Computed values

- Sc5N4P in I4/m, +2.25% biaxial strain in the (001) plane: DFT (PBE) strain normal to the (001) plane -1.110 %